| compound | symmetry | system | theory | remark | Fermi velocity averaged over the Fermi surface [10⁵ m/s] |
|---|---|---|---|---|---|
| orthorhombic Ir2NiPt | #47 | - | DFT-HSE06 | - | 6.412 |
| rhombohedral NiSn2 | #166 | in the AuSn2 lattice | DFT-PBEsol | doubtful | 7.495 |